DFT results

According to PBEsol+DMFT, MnRh2TeO8 (space group P2/m) has a highest long-lived on-site d-electron moment in the paramagnetic (PM) phase of 2.986 Bohr magnetons and a maximum short-time (τ = 0) d-shell moment of 3.152 Bohr magnetons.
At the PBEsol+DMFT level, a (10-10) slab of Rb₂LiCrBr₆ (space group P-3m1, no. 164) (18.9 Å film) shows a highest long-lived on-site d-electron moment in the paramagnetic (PM) phase of 3.161 Bohr magnetons and a maximum short-time (τ = 0) d-shell moment of 3.331 Bohr magnetons.
According to PBEsol+DMFT, Cd substituting for Cu in CuF3 (space group Im-3) (1 in 8) has a highest long-lived on-site d-electron moment in the paramagnetic (PM) phase of 1.749 Bohr magnetons and a maximum short-time (τ = 0) d-shell moment of 1.815 Bohr magnetons.
At the PBEsol+DMFT level, the V_{Mn}× defect in MnFe₃Ni₄ (space group P2/m, no. 10) (32-atom cell) shows a highest long-lived on-site d-electron moment in the paramagnetic (PM) phase of 3.434 Bohr magnetons and a maximum short-time (τ = 0) d-shell moment of 3.617 Bohr magnetons.